Computed values

| Formula | Space group | System | Theory | Result |
|---|---|---|---|---|
| zinc-blende MgSe | F-43m | Mg monovacancy | the study of a defect (r²SCAN+rVV10, against HSE06's band edges, with one trapped carrier's self-interaction removed) | ΔHf of the defect at EF = E_VBM + Eg/2 in its most favorable growth limit 1.91 eV |
| triclinic TaBiO4 | - | Cl interstitial | the study of a defect (r²SCAN, against HSE06's band edges) | ΔHf of the defect at EF = E_VBM + Eg/2 in its most favorable growth limit 2.71 eV; midgap interstitial formation energy E_form relative to the elemental phase 1.51 eV |
| 2H-WSe2 | P6_3/mmc | Bi incorporated on the Se sublattice | the study of a defect (r²SCAN+rVV10, against HSE06's band edges) | ΔHf of the defect at EF = E_VBM + Eg/2 in its most favorable growth limit 1.33 eV |
| orthorhombic magnesium vanadium oxide Mg3V2O8 | Cmce | Ag incorporated on the Mg sublattice | the study of a defect (r²SCAN, against HSE06's band edges) | ΔHf of the defect at EF = E_VBM + Eg/2 in its most favorable growth limit 1.37 eV |
| layered perovskite Ti2La2O7 | P2_1 | Fe incorporated on the Ti sublattice | the study of a defect (r²SCAN, against HSE06's band edges) | ΔHf of the defect at EF = E_VBM + Eg/2 in its most favorable growth limit 0.39 eV |
| tetragonal copper mercury aluminum selenide CuHg2AlSe4 | I-4 | N interstitial | the study of a defect (r²SCAN, against HSE06's band edges) | ΔHf of the defect at EF = E_VBM + Eg/2 in its most favorable growth limit 3.61 eV; midgap interstitial formation energy E_form relative to the elemental phase 2.58 eV |
| triclinic C5H4O2N4 | P-1 | C-on-N antisite | the study of a defect (r²SCAN+rVV10, against HSE06's band edges) | ΔHf of the defect at EF = E_VBM + Eg/2 in its most favorable growth limit -0.83 eV |
| trigonal GeAs4Te7 | P-3m1 | Cu incorporated on the As sublattice | the study of a defect (r²SCAN+rVV10, against HSE06's band edges) | ΔHf of the defect at EF = E_VBM + Eg/2 in its most favorable growth limit -0.29 eV |
| monoclinic yttrium scandium nitride YSc5N6 | C2/m | Hf incorporated on the Y sublattice | the study of a defect (r²SCAN, against HSE06's band edges) | ΔHf of the defect at EF = E_VBM + Eg/2 in its most favorable growth limit -1.33 eV |
| trigonal Te | P3_121 | C interstitial | the study of a defect (r²SCAN+rVV10, against HSE06's band edges) | ΔHf of the defect at EF = E_VBM + Eg/2 in its most favorable growth limit 4.28 eV; midgap interstitial formation energy E_form relative to the elemental phase 4.28 eV |
| monoclinic AgGeSiP3 | Cm | F interstitial | the study of a defect (r²SCAN, against HSE06's band edges) | ΔHf of the defect at EF = E_VBM + Eg/2 in its most favorable growth limit 1.46 eV; midgap interstitial formation energy E_form relative to the elemental phase -2.68 eV |
| 2H-SiC | P6_3mc | Fe interstitial | the study of a defect (r²SCAN, against HSE06's band edges) | ΔHf of the defect at EF = E_VBM + Eg/2 in its most favorable growth limit 5.66 eV; midgap interstitial formation energy E_form relative to the elemental phase 5.57 eV |